compound  case  theory  remark  result
amorphous SiO2 with 4.1 OH per nm²  MoO2Cl2 adsorbed on a full inhibitor layer of butyltrihydroxysilane (bound by Si(nBu)(OH)3 + H* → SiC4H11O2* + H2O; 2.8 per nm²), less one molecule per cell,, 1.45 nm² cell, gas at 10 Pa  transition-state theory on ωB97M-V//r²SCAN+rVV10  not checked against measurements; one patch of a glass that a learned potential made; the slab has a lower form; with estimated vibrations  log10 θeq of the intact molecule at 400 °C, neglecting reactions -6.3
bare Ru(0001)  trimethylaluminium adsorbed on a full inhibitor layer of butanethiol (bound by BuSH → C4H9S* + ½ H2; 5.7 per nm²), 1.57 nm² cell, gas at 10 Pa  transition-state theory on rev-vdW-DF2//r²SCAN+rVV10  not checked against measurements; with estimated vibrations  log10 θeq of the intact molecule at 250 °C, neglecting reactions -9.1
clean W(110)  acetylacetone (enol) adsorbed, 1.13 nm² surface unit cell, gas-phase pressure of 10 Pa  transition-state theory on optB88-vdW//r²SCAN+rVV10  not checked against measurements  log10 θeq of the intact molecule at 250 °C, neglecting reactions 0.0
TiN (100), bare  bis(ethylcyclopentadienyl)ruthenium adsorbed on a full inhibitor layer of pivalic acid (bound by tBuCOOH → C5H9O2* + ½ H2; 3.9 per nm²), 1.78 nm² surface unit cell, gas-phase pressure of 10 Pa  transition-state theory on optB88-vdW//r²SCAN+rVV10  not checked against measurements; its electronic state is in doubt; the reference layer relaxed to a lower form; with estimated vibrations  log10 θeq of the intact molecule at 250 °C, neglecting reactions -8.5
OH-terminated amorphous Al2O3 (7.2 OH nm⁻²)  trimethylaluminium adsorbed on a full inhibitor layer of (dimethylamino)trimethylsilane (bound by SiMe3(NMe2) + H* → SiC3H9* + C2H7N; 2.7 per nm²), 1.11 nm² surface unit cell, gas-phase pressure of 10 Pa  transition-state theory on rev-vdW-DF2//r²SCAN+rVV10  not checked against measurements; one patch of a glass that a learned potential made; the slab has a lower form; with estimated vibrations  log10 θeq of the intact molecule at 250 °C, neglecting reactions -9.2
clean Mo(110)  trimethylindium adsorbed on a full inhibitor layer of butanethiol (bound by BuSH → C4H9S* + ½ H2; 5.9 per nm²), 1.54 nm² surface unit cell, gas-phase pressure of 10 Pa  transition-state theory on rev-vdW-DF2//r²SCAN+rVV10  not checked against measurements; with estimated vibrations  log10 θeq of the intact molecule at 250 °C, neglecting reactions -9.6
bare Cu(111)  RuO4 adsorbed on a full inhibitor layer of iodoethane (bound by EtI → C2H5* + I*; 2.7 per nm²), less one molecule per cell,, 1.48 nm² cell, gas at 10 Pa  transition-state theory on r²SCAN+rVV10  not checked against measurements; with estimated vibrations  log10 θeq of the intact molecule at 250 °C, neglecting reactions 0.0
amorphous Si3N4 film surface with NH2 and NH site densities of 4.3 and 4.3 nm⁻², respectively  ZrCl4 adsorbed, 1.16 nm² surface unit cell, gas-phase pressure of 10 Pa  transition-state theory on optB88-vdW//r²SCAN+rVV10  not checked against measurements; one patch of a glass that a learned potential made; the slab has a lower form  log10 θeq of the intact molecule at 250 °C, neglecting reactions 0.0
fully H-covered 4H-SiC(0001) with one adatom on each top Si site  HfCl4 adsorbed, 0.98 nm² surface unit cell, gas-phase pressure of 10 Pa  transition-state theory on r²SCAN+rVV10  not checked against measurements; on the hexagonally stacked one of this polytype's two terraces  log10 θeq of the intact molecule at 250 °C, neglecting reactions -10.0
OH-terminated amorphous HfO2 (6.7 OH nm⁻²)  diethyl sulfide adsorbed, 1.19 nm² surface unit cell, gas-phase pressure of 10 Pa  transition-state theory on r²SCAN+rVV10  not checked against measurements; one patch of a glass that a learned potential made  log10 θeq of the intact molecule at 250 °C, neglecting reactions -2.0
hydroxylated m-ZrO2(-111) surface (4.5 bridging OH/nm²)  butylphosphonic acid adsorbed, 1.33 nm² surface unit cell, gas-phase pressure of 10 Pa  transition-state theory on ωB97M-V//r²SCAN+rVV10  not checked against measurements; includes a rearrangement of the surface  log10 θeq of the intact molecule at 250 °C, neglecting reactions 0.0